{"formula": "trigonal Al2W3Ti3C4", "sg": "P3m1, no. 156", "case": "substitutional Mo on the Ti site (site 3 of 3), dopant: Mo, 16.7%", "xc": "HSE06", "DOS within ~0.4 eV of EF [states/eV per atom]": 0.389}
{"formula": "Ta5Mo3", "sg": "C2/m", "case": "Zr substituting for Ta (site 3 of 3), 1 in 15", "xc": "r²SCAN", "DOS within ~0.4 eV of EF [states/eV per atom]": 0.817}
{"formula": "rhombohedral ZnCu2O4", "sg": "R3m, no. 160", "case": "neutral vacant O site (site 2 of 4), cell size N_atoms = 28", "xc": "HISS", "DOS within ~0.4 eV of EF [states/eV per atom]": 0.240}
{"formula": "monoclinic Al5Cr2Hf", "sg": "C2/m, no. 12", "case": "substitutional Y on the Hf site, 1 in every 4 substituted", "xc": "vdW-DF2", "DOS within ~0.4 eV of EF [states/eV per atom]": 0.743, "spin polarization near EF [%]": 22.84, "net spin magnetisation per cell [μ_B]": 19.97, "maximum atom-resolved spin moment [μ_B]": 2.691}
{"formula": "CaCuAl", "sg": "P31m", "xc": "HSE06", "DOS within ~0.4 eV of EF [states/eV per atom]": 0.387}
{"formula": "Sr2ZnHg2Al", "sg": "P-6m2", "xc": "AM05", "DOS within ~0.4 eV of EF [states/eV per atom]": 0.565}
{"formula": "Hf2NiAsP", "sg": "P63/mmc", "xc": "r²SCAN", "DOS within ~0.4 eV of EF [states/eV per atom]": 0.249}
{"formula": "rhombohedral GaCuNiLa", "sg": "R3m, no. 160", "case": "substitutional Pt on the Ni site, 1 in every 8 substituted", "xc": "HISS", "DOS within ~0.4 eV of EF [states/eV per atom]": 0.509}